When In2Al2P3Sb (R3m) (biaxial ε_∥ = +1%, (11-20) plane) is calculated with GW (G0W0 from r2SCAN), the calculated smallest direct gap is 1.167 eV.
We ran HSE06 on wurtzite CdO (P63mc) (+3% biaxial strain in the (10-10) plane) and found that its calculated smallest direct gap is 1.033 eV, its energy relative to the unstrained cell is 9.080 meV/atom and its mean in-plane stress, positive in tension is 3.064 GPa. In the lab, unstrained CdO (rock salt, Fm-3m) shows a smallest direct gap of 2.3 eV.
We ran HISS+SOC on Pb3S2Se (C2/c) and found that its calculated smallest direct gap is 0.393 eV.
When HfS2 (R-3m) (-0.5% uniaxial strain along [0001]) is calculated with HSE06+D3, the calculated smallest direct gap is 2.950 eV, the energy relative to the unstrained cell is -0.030 meV/atom and the uniaxial stress, positive in tension is -0.129 GPa.
We ran mTASK on Ag4ZrTe3S (Cm) (using the Ag4TiTe3S cell parameters) and found that its calculated smallest direct gap is 2.604 eV.
When Al2NP (Cm) (-2% uniaxial strain along [100]) is calculated with HSE06, the calculated smallest direct gap is 1.008 eV.
When RbBr3 (P-1) is calculated with B1WC, the calculated smallest direct gap is 2.653 eV.
We ran HSE06+D3 on TiF2 (R3m) and found that its calculated smallest direct gap is 2.301 eV.